DFT results

Crystal	Symmetry	System	Theory	Remark	Result
BaCaBiBr	R-3m	-	PET-MAD-S 1.6 (machine-learned potential)	-	volume 39.8 Å³/atom
TiMo3Te8	Pmm2	Sb substituting for Te (site 3 of 4), 1 in 16	r²SCAN+rVV10	-	lattice constant a 3.527 Å; lattice constant b 14.14 Å; lattice constant c 6.214 Å; mean distance from the doped site to its 3 nearest neighbours 2.834 Å; change in volume per atom -0.706 %
Mg$_4$Pt$_2$PdAu	R-3m	Cu$_\text{Pt}$, 1 in 8	r²SCAN-L	doubtful: it includes the strain energy of another functional's geometry	substitution energy 1.60 eV
KTlCl$_4$ (101) surface	I4$_1$/a	12.6 Å film	TPSS	-	electron affinity 4.34 eV
Co$_4$PdNi$_3$	C2/m	-	r²SCAN	-	magnetic moment 1.25 μB/atom
Hf2CrB6	P6/mmm	(10-10) surface, 9.2 Å film	HSE	doubtful	work function 4.32 eV
ordered ZrIn$_{0.5}$Al$_{0.5}$ (100) surface	I-4m2	6.2 Å film	HSE12s	-	density of states within about 0.2 eV of the Fermi level 0.879 states/eV per atom
AgCu$_2$Al (100) surface	Pmmn	6.4 Å film	r²SCAN+rVV10	-	surface energy 1.53 J/m2
ordered GeTe$_{0.75}$Se$_{0.25}$	Pm-3m	-	r²SCAN+rVV10	-	shear modulus (Hill average) 47.54 GPa; Young's modulus (Hill average) 111.2 GPa; Poisson's ratio (Hill average) 0.169; longitudinal speed of sound in a polycrystal 4.390 km/s; transverse speed of sound in a polycrystal 2.770 km/s; elastic Debye temperature 309.5 K
Nb$_3$Ru	-	film with its surfaces parallel to the (010) planes, about 9 Å thick ({110} on the underlying cubic axes), with Ta for the outermost Nb	SG4	-	density of states within about 0.2 eV of the Fermi level 0.817 states/eV per atom
ordered In$_{0.75}$Ga$_{0.25}$P$_{0.25}$Sb$_{0.75}$	R3m	Vac$_\text{Sb}^{0}$ (next to 4 In), 32-atom cell, from the pure elements	HSE	doubtful: it includes the strain energy of another functional's geometry	formation energy 2.53 eV
MgHgS2	I-42d	Br substituting for S, 1 in 16	HSE	-	calculated widest gap near the Fermi level 2.130 eV; calculated gap between filled and empty levels 0.000 eV